Task: estimate the HSE06 on r2SCAN geometries result for an O atom (neighbours Ga at 1.82 Å (which has 3 O), Zn at 1.96 Å (4 O), In at 2.19 Å (5 O); 1.95 Å from the defect) at an O vacancy (charge +1; the missing O was bonded to 3 Ga; nearest metals Ga at 1.9 Å, Ga at 1.9 Å, Ga at 2.2 Å, Ga at 2.9 Å and Zn at 3.4 Å) in amorphous InGaZnO4 (cooled at 3 K/ps) (remark: not checked against measurements; a learned potential made the glass; this form is never the stable one in HSE06).
Answer: A_iso(¹⁷O) -30.0 MHz, smallest-magnitude ¹⁷O A-tensor principal component -16.3 MHz, ¹⁷O hyperfine tensor eigenvalue of second-largest magnitude -16.9 MHz and largest-magnitude ¹⁷O A-tensor principal component -56.7 MHz